crystal; system; method; highest harmonic wavenumber [cm-1]
[Cd(C₆H₄O₂)₂(H₂O)₂]2- in aqueous media; "distorted trigonal bipyramidal, singlet, ligand bound by 3 phenolic O; ligand, in any protonation state: catecholate"; B3LYP-D4/C-PCM with no outer waters; 3806
aqueous species Cd(C₄H₄O₆)(OH)(H₂O)₂⁻; "distorted octahedral, singlet, ligand bound by 2 alcohol OH and 1 carboxyl O, protonated at coordinated alcohol O ×2; ligand, in any protonation state: L-tartrate"; B3LYP-D4/C-PCM with no outer waters; 3831
[Ir(C₂H₃N₃)(H₂O)₅]³⁺ in aqueous solution; "octahedral, singlet, ligand bound by 1 ring N, protonated at ring N; ligand, in any protonation state: 1,2,4-triazole"; B3LYP-D4/C-PCM with no outer waters; 3765
[Y(H₃SiO₄)(OH)(H₂O)₆]+ (solvent: water); "square antiprismatic, singlet, ligand bound by 1 O, protonated at O ×3; ligand, in any protonation state: silicate"; B3LYP-D4/C-PCM with no outer waters; 3840
[Zr(C₇H₅O₂)(OH)₃(H₂O)₂] species in an aqueous medium; "distorted octahedral, singlet, ligand bound by 1 carboxyl O; ligand, in any protonation state: benzoate"; B3LYP-D4/C-PCM with no outer waters; 3852
[Co(C₂O₄)(OH)(H₂O)₃] species in an aqueous medium; "octahedral, singlet, ligand bound by 2 carboxyl O; ligand, in any protonation state: oxalate"; B3LYP-D4/C-PCM with no outer waters; 3792
aqueous [Pt(C2H6NO)(OH)3(H2O)]; "octahedral, singlet, ligand bound by 1 alcohol O and 1 amine N; ligand, in any protonation state: ethanolamine"; B3LYP-D4/C-PCM with no outer waters; 3781